Calculated properties

formula & symmetry & system & functional & remark & conduction-band effective mass [m₀] \\
\hline
rhombohedral CdZnSn$_2$O$_6$ & R3 & - & PBEsol & - & 0.18 \\
CuBiO2 & Immm & -0.75% biaxial strain in the (010) plane & r2SCAN & - & 0.38 \\
rhombohedral La$_4$HfZr$_2$O$_{12}$ & R-3 & +2% uniaxial strain along [11-20] & PBE & - & 1.30 \\
monoclinic Zn$_5$HgSTe$_5$ & Cm & - & PBEsol & - & 0.08 \\
orthorhombic Zn$_5$SSe$_2$Te$_2$ & Imm2 & -0.8% uniaxial strain along [100] & LDA & - & 0.08 \\
K3PBr6 & Fm-3m & - & vdW-DF-cx & - & 0.48 \\
rhombohedral ZrNCl & R-3m & -4.5% biaxial strain in the (0001) plane & LDA & - & 0.73 \\
scheelite-type AgTcO$_4$ & - & - & optB88-vdW & - & 1.07 \\
orthorhombic WMo$_3$Te$_8$ & Imm2 & - & LDA & doubtful & 0.49 \\
CsP4F13 & I-4 & - & PBEsol & doubtful & 6.33 \\
cubic AlGa$_3$P$_4$ & P-43m & -1.2% biaxial strain in the (001) plane & WC & - & 0.31 \\
ZrSiO4 & C2 & - & PBEsol & - & 1.24 \\